Calculated properties

Formula & Space group & Method & Result \\
\hline
(001) tetragonal BaSi surface & I4$_1$/amd, No. 141 & DFT (PBE) & work function Φ 1.65 eV \\
BN: monolayer hexagonal BN with 3 C added and 2 N removed, structure 4d976c & - & r2SCAN meta-GGA & E − E$_{initial}$ -0.17 eV \\
negatively charged NV center in cubic SiC with Sn at both a side site and a back site, a strain of (+1.2%, +1.2%, 0%) and isotopic abundances of 3% ¹³C and 6% ²⁹Si & - & our DFT code (PBE, 216 sites) and PyCCE & C-13 Fermi contact constant A$_{FC}$ at C1 114 MHz; number of nuclear quantum memories per colour centre 0.894; effective transverse relaxation time T$_2$* 0.411 µs; spin-echo decoherence time T2 1.02 ms \\
GaSe with 10^16.5 beryllium dopant atoms per cubic centimetre, synthesized at 900 °C with the anion share set to 1 & - & VASP (PBEsol with hybrid band edges) & log₁₀(p/cm⁻³) 13.04; log10 of the number of compensating elementary charges per cm³ 16.55; supersaturation Δμ -0.491 eV \\